Simulation summary

crystal	space group	system	theory	remark	result
PtZnF6	R-3, rhombohedral	O_{F} center	r2SCAN with HSE06 band edges	-	unpaired electrons (charge +1) 2; unpaired electrons (charge 0) 1; unpaired electrons (charge -1) 0.00
LaSeF	P6_3/mmc, hexagonal	Ni_{La} center	r2SCAN with HSE06 band edges	-	unpaired electrons (charge 0) 1; unpaired electrons (charge -1) 2; unpaired electrons (charge -2) 1
Ca4LaO10B3	Cm, monoclinic	V_{B} center, site 4b at 0.31 0.2 0.76	r2SCAN with HSE06 band edges	further charges may be stable	unpaired electrons (charge +2) 1; unpaired electrons (charge +1) 0.00; unpaired electrons (charge -1) 0.00; unpaired electrons (charge -3) 0.00
AcCl3	P6_3/m, hexagonal	Zr_{Ac} center	r2SCAN+rVV10 with HSE06 band edges	-	unpaired electrons (charge +1) 0.00; unpaired electrons (charge 0) 1; unpaired electrons (charge -1) 2; unpaired electrons (charge -2) 3
ordered In0.25Al0.75As	P-43m, cubic	As_{Al} center	r2SCAN with HSE06 band edges	-	unpaired electrons (charge +2) 0.00; unpaired electrons (charge +1) 1; unpaired electrons (charge 0) 0.00; unpaired electrons (charge -1) 1; unpaired electrons (charge -2) 0.00
GaCdAsS	R3m, rhombohedral	As_{S} center	r2SCAN with HSE06 band edges	further charges may be stable	unpaired electrons (charge 0) 1; unpaired electrons (charge -1) 0.00
ordered CdSe0.2S0.8	R3m, rhombohedral	Fe_{Cd} center, site 3a at 0 0 0	r2SCAN+rVV10 with HSE06 band edges	-	unpaired electrons (charge +1) 5; unpaired electrons (charge 0) 4
LiMg4Os2H13	P63/mmc	Mg on Li's site	r2SCAN with HSE06 band edges	further charges may be stable	unpaired electrons (charge +1) 0.00; unpaired electrons (charge 0) 1
BaBi2B4O10	P21/c	La on Ba's site	r2SCAN with HSE06 band edges	further charges may be stable	unpaired electrons (charge +1) 0.00; unpaired electrons (charge 0) 1
PtMgSr3O6	R-3c, rhombohedral	Li_{Mg} center	r2SCAN with HSE06 band edges	further charges may be stable	unpaired electrons (charge 0) 1; unpaired electrons (charge -1) 0.00
sulvanite VCu3S4	P-43m, cubic	Cu_{i} center	r2SCAN with HSE06 band edges	-	unpaired electrons (charge +1) 0.00; unpaired electrons (charge 0) 1
GeS2	I-42d, tetragonal	S_{Ge} center	r2SCAN with HSE06 band edges	-	unpaired electrons (charge +2) 0.00; unpaired electrons (charge +1) 1; unpaired electrons (charge 0) 0.00; unpaired electrons (charge -1) 1; unpaired electrons (charge -2) 0.00